formula  case  theory  remark  result
the gas-phase dissociation Cl2O → ClO + Cl  -  CCSD(T)//ωB97X-D3(BJ)  not checked against measurements  ΔE_diss(0 K) 1.43 eV
amorphous InGaZnO4 of low density (5.53 g/cm³)  metal atom (of those within 4 Å) whose 1s level changes most at interstitial H (charge +1)  r²SCAN ΔSCF  not checked against measurements; a learned potential made the glass; without the cell's charged background, about 0.2 eV higher per unit of positive charge; some sites aren't minima in HSE06; some sites include a lasting rearrangement of the glass  average Zn 2p binding energy shift for 11 sites occupied by Zn, with respect to the Zn average in the defect-free film 0.30 eV; Zn 2p CLS (min. of 11 Zn sites, site BE minus average Zn BE in the defect-free film) -0.25 eV; Zn 2p binding energy minus its mean over Zn atoms in the defect-free film, highest of 11 sites where the atom in question is Zn 0.64 eV
alpha-quartz silicon(IV) oxide  H in an interstitial position neighboring a C atom occupying an O lattice site (H_i–C_O), charge +1, C1 symmetry, local vibrational mode: the only one, mainly a stretch of C-H  HSE06 at r²SCAN's lattice  -  harmonic wavenumber 3137 cm-1
rutile tin(IV) oxide  Nb atom occupying a Sn lattice site neighboring an Al atom occupying a Sn lattice site (Nb_Sn–Al_Sn), charge 0, atom: Nb with 6 O at 1.93 to 2.08 Å, part of the defect  r²SCAN ΔSCF  such values missed their lab check, which had only other elements  Nb 3d binding energy minus that of niobium substituting for tin in charge state +1 -0.45 eV; initial-state component of the Nb 3d XPS chemical shift, referenced to niobium substituting for tin in the +1 charge state -0.49 eV; core-hole screening contribution to the Nb 3d binding-energy shift with respect to substitutional Nb_Sn with charge +1 0.04 eV
amorphous oxide with a metal composition of In:Ga:Zn = 1:1:2  Zn atom (bonded to 4 O at 1.93 to 2.05 Å) (the higher in coupling of 2 such), defect-free, quenched sample 5  LAK on r²SCAN geometries  such values missed their lab check; a learned potential made the glass  ⁶⁷Zn NMR quadrupolar coupling parameter C_Q 26.9 MHz
near-interface Hf_Zn plus H in an a-Al2O3/a-InGaZn4O7 stack  2.3 Å into the amorphous InGaZn4O7 from interface 1  TASK  one site in one model; a metastable level in HSE06; the same calculation in HSE06 missed its lab check  (+2/+1) charge transition level above the a-InGaZn4O7 VBM 1.16 eV
aqueous conversion of [Zr(C2O4)(H2O)6]²⁺ (dodecahedral, singlet, ligand bound by 2 carboxyl O) to [Zr(C2HO4)(OH)(H2O)4]²⁺ (pentagonal bipyramidal, singlet, ligand bound by 2 carboxyl O, protonated at carboxyl O)  balanced by liquid water; ligand, in any protonation state: oxalate  PBE0-D3(BJ)/SMD//B3LYP-D4 with no outer waters  not checked against measurements  standard Gibbs energy change (ΔG°, 25 °C) 20.1 kJ mol⁻¹
AlF3 adsorbed on Al/Ir-terminated IrAl(110)  -  detailed balance with unit sticking on r²SCAN+rVV10//rev-vdW-DF2  the same calculation in rev-vdW-DF2 missed its lab check on binding energies  log10 of the rate constant for desorption in s⁻¹ at 200 °C -8.6; log10 of the rate constant for desorption in s⁻¹ at 300 °C -4.2; log10 of the rate constant for desorption in s⁻¹ at 400 °C -1.1